Simulation summary

Calculations on BiFeO3 [P4mm] with HSE06 hybrid DFT yield a calculated least direct gap of 3.17 eV.

With r2SCAN meta-GGA, we obtain for Ga2Be15Nb2 [R-3m, rhombohedral] a calculated band gap of 0.0 eV.

With r2SCAN meta-GGA, we obtain for HgNa2Se4 [I-42d, tetragonal] a volume of 26 Å³/atom.

With r2SCAN meta-GGA, we obtain for NiCoAs [F-43m, cubic] a density of 8.12 g/cm³, a cohesive energy of 4.21 eV/atom and a states at Fermi level of 0.41 per eV per atom.